Simulation summary

Q: What does r2SCAN give for V5Co (Cmmm, No. 65) (under biaxial strain of +1.5% in the (001) plane)?
A: The longest distance from Co to its first shell of neighbours is 2.533 Å and the strain normal to the (001) plane is -1.868 %.

Q: What does r2SCAN give for Hf3PdCoPtAl3 (P-6, No. 174)?
A: The density is 10.87 g/cm³, the mean distance to the nearest neighbour is 2.601 Å, the lattice constant a is 7.108 Å, the lattice constant c is 3.410 Å and the mean distance from the Pt site to its 6 nearest neighbours is 2.540 Å.